First-principles data

GGA-PBEsol predicts that the (10-10) surface of LuF3 (P-3m1) (13.4 Å film) has a mean distance to the nearest neighbour of 2.167 Å, a distance between the film's outermost nuclei of 12.15 Å and a shortest distance between two atoms of 2.127 Å.

GGA-PBE predicts that the (100) surface plane of AlInO3 (C2/m, no. 12) (12.8-Å-thick slab) has a mean distance to the nearest neighbour of 1.866 Å, a distance between the film's outermost nuclei of 10.61 Å and a shortest distance between two atoms of 1.769 Å.

GGA-PBEsol gives the (11-20) surface of InGaNSb (R3m) (7.7 Å film) a mean distance to the nearest neighbour of 2.138 Å, a distance between the film's outermost nuclei of 7.242 Å and a shortest distance between two atoms of 1.863 Å.

GGA-PBE gives the (100) surface of InCu3O2 (P2) (4.6 Å film) a mean distance to the nearest neighbour of 1.924 Å, a distance between the film's outermost nuclei of 3.018 Å and a shortest distance between two atoms of 1.829 Å.

GGA-PBE gives the (100) surface plane of beta-tin-type indium antimonide (9.0-Å-thick slab) a mean distance to the nearest neighbour of 3.037 Å, a distance between the film's outermost nuclei of 6.195 Å and a shortest distance between two atoms of 3.004 Å.

GGA-PBE gives the (110) surface plane of Cl6CsKSn (F-43m, no. 216) (11.1-Å-thick slab) a mean distance to the nearest neighbour of 2.696 Å, a distance between the film's outermost nuclei of 10.76 Å and a shortest distance between two atoms of 2.444 Å.

GGA-PBE predicts that a (001)-oriented film of CoNiPt (film thickness ca. 13 Å, {0001} surface in the underlying hexagonal setting, Au substitution at the outermost Pt positions) has a mean distance to the nearest neighbour of 2.527 Å, a height between the outermost atoms of 10.93 Å and a distance from a replaced site to the nearest atom of the rest of the film of 2.616 Å.

GGA-PBEsol predicts that the (001) surface plane of B4Fe2Mo (Immm, no. 71) (18.8-Å-thick slab) has a mean distance to the nearest neighbour of 1.934 Å, a distance between the film's outermost nuclei of 17.06 Å and a shortest distance between two atoms of 1.778 Å.